First-principles data

TlTaOI4 [C2] by DFT-HSE06 -> computed E_g 1.30 eV
Ba3ZrO5 [Immm] by DFT-HSE06 -> computed E_g 4.02 eV
Br4CuFe [P-42c] by DFT-HSE06 -> computed E_g 2.38 eV
Rb2BaHfO4 [P2/c] by DFT-HSE06 -> computed E_g 4.42 eV